Computed values

| formula | space group | case | theory | remark | initial-state Si 2p binding-energy shift from the perfect crystal (one atom 4.9 Å from the defect's centre) [eV] |
|---|---|---|---|---|---|
| alpha-quartz SiO2 | P3221 | F on O's site next to interstitial H, charge 0 | r²SCAN | such values missed their lab check; the frozen core may make Si's shifts 10 to 20% too large | -0.15 |